* TiMo2SiC2 [P63/mmc]: GGA-PBEsol (remark: without LO-TO splitting) highest phonon wavenumber at q = 0 (without LO–TO splitting) 697 cm^-1
* Zr2SnS5Se [P3m1], under 3 GPa pressure: r2SCAN+D3(BJ) theoretical smallest direct gap 1.370 eV
* Eu2Cu2In [Immm]: HSE12s V/N 25.8 Å³ per atom
* LaRuCoB2 [I-4m2]: HSE (remark: without LO-TO splitting) highest phonon wavenumber at q = 0 (without LO–TO splitting) 654 cm^-1
* Zn3HgSn8 [Pm-3m]: r²SCAN V/N 25.9 Å³ per atom
* LaNi2Ga2 [I4/mmm], on the lattice of LaAg2Ga2: GGA-PBEsol density of states within about 0.2 eV of the Fermi energy 0.850 states/eV per atom
* vanadium monoarsenide [I4_1md]: optPBE-vdW V/N 15.5 Å³ per atom
* ordered Zr0.5Hf0.5O2 [I4_1/a]: GGA-PBEsol elastic tensor component C44 32.85 GPa, highest zone-center phonon frequency of the computed cell 695.2 cm^-1, polycrystalline Poisson's ratio ν (Hill average) 0.327